Computed values

Experimentally, Zr2InN (P63/mmc) has a density of 7.53 g/cm³ (hexagonal, X-ray density) and a = 3.27, c = 14.83 Å (MAX phase). According to r2SCAN, MAX-phase Zr2InN has a density of 7.395 g/cm³, a mean distance to the nearest neighbour of 2.486 Å, a lattice constant a of 3.292 Å, a lattice constant c of 14.90 Å and a mean distance from the Zr site to its 3 nearest neighbours of 2.275 Å.
According to r2SCAN, TiIrAgGa in F-43m, #216 has a density of 11.37 g/cm³, a mean distance to the nearest neighbour of 2.706 Å, a lattice constant a of 6.249 Å and a mean distance from the Ag site to its 8 nearest neighbours of 2.706 Å.
According to PBEsol, YIr2Ga2 in I4/mmm, #139 has a density of 11.69 g/cm³, a mean distance to the nearest neighbour of 2.595 Å, a lattice constant a of 4.191 Å, a lattice constant c of 9.916 Å and a mean distance from the Y site to its 16 nearest neighbours of 3.225 Å.
According to r2SCAN, Zr2MnFeRu4 in I4/mmm, #139 has a density of 9.442 g/cm³, a mean distance to the nearest neighbour of 2.711 Å, a lattice constant a of 6.193 Å, a lattice constant c of 6.397 Å and a mean distance from the Zr site to its 8 nearest neighbours of 2.711 Å.
At the r2SCAN level, ordered In0.6Ga0.2Al0.2Sb in R3m, #160 shows a density of 5.322 g/cm³, a mean distance to the nearest neighbour of 2.742 Å, a lattice constant a of 4.521 Å, a lattice constant c of 55.52 Å and a mean distance from the Sb site to its 4 nearest neighbours of 2.772 Å.
According to r2SCAN, Sr3Ga2O6 in I4/mmm, #139 has a density of 5.533 g/cm³, a mean distance to the nearest neighbour of 2.074 Å, a lattice constant a of 3.851 Å, a lattice constant c of 20.17 Å and a mean distance from the Ga site to its 5 nearest neighbours of 1.945 Å.
At the r2SCAN level, ZnSiBi2 in I-42d shows a density of 6.941 g/cm³, a mean distance to the nearest neighbour of 2.705 Å, a lattice constant a of 6.283 Å, a lattice constant c of 12.40 Å and a mean distance from the Si site to its 4 nearest neighbours of 2.702 Å.
At the PBEsol level, MgCa2S3 in Immm, #71 shows a density of 2.674 g/cm³, a mean distance to the nearest neighbour of 2.694 Å, a lattice constant a of 3.869 Å, a lattice constant b of 5.543 Å, a lattice constant c of 11.62 Å and a mean distance from the Ca site to its 6 nearest neighbours of 2.782 Å.
As measured, YAgTe2 (trigonal, CuScS2 type, P3m1) has a density of 6.6 g/cm³ (X-ray). At the r2SCAN level, YAgTe2 in P2/m shows a density of 5.931 g/cm³, a mean distance to the nearest neighbour of 2.879 Å, a lattice constant a of 7.354 Å, a lattice constant b of 4.463 Å, a lattice constant c of 7.711 Å and a β of the conventional cell of 90.88 °.
According to r2SCAN, MnFe2Si3 in Cmmm, #65 has a density of 5.255 g/cm³, a mean distance to the nearest neighbour of 2.400 Å, a lattice constant a of 4.791 Å, a lattice constant b of 8.411 Å, a lattice constant c of 3.934 Å and a mean distance from the Si site to its 6 nearest neighbours of 2.411 Å.
At the PBEsol level, FeCoSi2 in C2/m, #12 shows a density of 6.862 g/cm³, a mean distance to the nearest neighbour of 2.377 Å and a mean distance from Fe to its 8 nearest neighbours of 2.377 Å.
According to r2SCAN, CrFe2Ir9 in P-3m1, #164 has a density of 18.98 g/cm³, a mean distance to the nearest neighbour of 2.684 Å, a lattice constant a of 5.388 Å, a lattice constant c of 6.590 Å, a mean distance from Fe to its 12 nearest neighbours of 2.695 Å and a mean distance from Cr to its 12 nearest neighbours of 2.687 Å.
According to PBEsol, CuPt-ordered Ga0.5Al0.5As has a density of 4.388 g/cm³, a mean distance to the nearest neighbour of 2.466 Å, a lattice constant a of 4.012 Å, a lattice constant c of 20.08 Å and a mean distance from the As site to its 4 nearest neighbours of 2.468 Å.
According to r2SCAN, Nb3RuCN2 in Imm2, #44 has a density of 8.481 g/cm³, a mean distance to the nearest neighbour of 2.109 Å, a lattice constant a of 4.334 Å, a lattice constant b of 4.433 Å, a lattice constant c of 8.558 Å and a mean distance from the Ru site to its 4 nearest neighbours of 2.175 Å.
At the HSE06 level, cubic antiperovskite Mg3NP shows a density of 2.749 g/cm³, a mean distance to the nearest neighbour of 2.244 Å, a lattice constant a of 4.145 Å and a mean distance from the P site to its 12 nearest neighbours of 2.931 Å.
At the r2SCAN level, Fe3Ni3Sb2As in P-6, #174 (remark: not the ground state) shows a density of 8.252 g/cm³, a mean distance to the nearest neighbour of 2.411 Å, a lattice constant a of 6.179 Å, a lattice constant c of 4.029 Å, a mean distance from As to its 9 nearest neighbours of 2.439 Å and a mean distance from Sb to its 9 nearest neighbours of 2.691 Å.
According to r2SCAN, ordered Sr0.8Ba0.2Te in I4/mmm, #139 has a density of 4.785 g/cm³, a mean distance to the nearest neighbour of 3.349 Å, a lattice constant a of 4.802 Å, a lattice constant c of 33.88 Å and a mean distance from the Ba site to its 6 nearest neighbours of 3.424 Å.
According to PBEsol, ordered Ag2TiSTe1.5Se0.5 in P1, #1 has a density of 5.953 g/cm³, a mean distance to the nearest neighbour of 2.434 Å, a lattice constant a of 6.884 Å, a lattice constant b of 6.987 Å, a lattice constant c of 7.025 Å and a mean distance from the Ti site to its 4 nearest neighbours of 2.427 Å.
According to r2SCAN, InBi3Ta4O16 in P1, #1 has a density of 9.056 g/cm³, a mean distance to the nearest neighbour of 1.991 Å, a lattice constant a of 5.473 Å, a lattice constant b of 7.650 Å, a lattice constant c of 7.704 Å and a mean distance from Bi to its 7 nearest neighbours of 2.449 Å.
At the r2SCAN level, Y2AuCu in Amm2, #38 shows a density of 7.985 g/cm³, a mean distance to the nearest neighbour of 2.905 Å, a lattice constant a of 4.547 Å, a lattice constant b of 3.751 Å, a lattice constant c of 10.69 Å and a mean distance from the Y site to its 7 nearest neighbours of 3.009 Å.
At the r2SCAN level, Sc2CuGa3 in P3m1, #156 shows a density of 5.841 g/cm³, a mean distance to the nearest neighbour of 2.597 Å, a lattice constant a of 4.216 Å, a lattice constant c of 6.696 Å and a mean distance from the Cu site to its 10 nearest neighbours of 2.757 Å.
According to r2SCAN, ordered CdS0.5Se0.5 in P3m1, #156 has a density of 5.133 g/cm³, a mean distance to the nearest neighbour of 2.577 Å, a lattice constant a of 4.253 Å, a lattice constant c of 6.936 Å and a shortest distance from Cd to another atom of 2.550 Å.
At the r2SCAN level, ordered CuIn0.5Ga0.5O2 in P2/m, #10 shows a density of 6.368 g/cm³, a mean distance to the nearest neighbour of 1.894 Å, a lattice constant a of 5.457 Å, a lattice constant b of 3.131 Å, a lattice constant c of 6.026 Å and a β of the conventional cell of 108.0 °.
At the HSE06 level, ordered CdS0.25Te0.625Se0.125 in P1, #1 shows a density of 5.483 g/cm³, a mean distance to the nearest neighbour of 2.652 Å, a lattice constant a of 7.325 Å, a lattice constant b of 7.755 Å, a lattice constant c of 8.959 Å and a mean distance from Se to its 4 nearest neighbours of 2.682 Å.
At the r2SCAN level, SrMg4InPd2 in Immm, #71 shows a density of 4.654 g/cm³, a mean distance to the nearest neighbour of 2.793 Å, a lattice constant a of 4.192 Å, a lattice constant b of 8.112 Å, a lattice constant c of 10.76 Å and a mean distance from Mg to its 2 nearest neighbours of 2.736 Å.
According to r2SCAN, BeZn3O4 in P-4m2, #115 has a density of 5.376 g/cm³, a mean distance to the nearest neighbour of 1.868 Å, a lattice constant a of 3.034 Å, a lattice constant c of 9.031 Å and a mean distance from the O site to its 4 nearest neighbours of 1.897 Å.
At the r2SCAN level, Nb5VIn2 in I4/mmm shows a density of 8.455 g/cm³, a mean distance to the nearest neighbour of 2.829 Å, a lattice constant a of 4.761 Å, a lattice constant c of 12.91 Å, a mean distance from Nb to its 9 nearest neighbours of 2.868 Å and a mean distance from V to its 9 nearest neighbours of 2.828 Å.
At the HSE06 level, Ag2LuGaSe4 in I-4, #82 shows a density of 5.859 g/cm³, a mean distance to the nearest neighbour of 2.520 Å, a lattice constant a of 6.068 Å, a lattice constant c of 11.95 Å and a mean distance from the Lu site to its 4 nearest neighbours of 2.687 Å.
According to r2SCAN, Ga3NPAs in Imm2, #44 has a density of 5.157 g/cm³, a mean distance to the nearest neighbour of 2.214 Å, a lattice constant a of 3.702 Å, a lattice constant b of 3.704 Å, a lattice constant c of 15.46 Å and a mean distance from the Ga site to its first shell of neighbours of 2.219 Å.
According to r2SCAN, SnZnS2 in P-3m1 has a density of 5.046 g/cm³, a mean distance to the nearest neighbour of 2.663 Å, a lattice constant a of 3.778 Å, a lattice constant c of 6.607 Å and a mean distance from the Zn site to its 12 nearest neighbours of 3.101 Å.
At the r2SCAN level, Sn4P5N3 in R3, #146 shows a density of 5.478 g/cm³, a mean distance to the nearest neighbour of 2.005 Å, a lattice constant a of 8.378 Å, a lattice constant c of 10.05 Å, a mean distance from N to its nearest neighbour of 1.724 Å and a mean distance from P to its nearest neighbour of 1.874 Å.
At the r2SCAN level, Sr5Se4Te in Immm shows a density of 4.542 g/cm³, a mean distance to the nearest neighbour of 3.140 Å, a lattice constant a of 4.491 Å, a lattice constant b of 6.379 Å, a lattice constant c of 22.50 Å and a mean distance from the Sr site to its 6 nearest neighbours of 3.183 Å.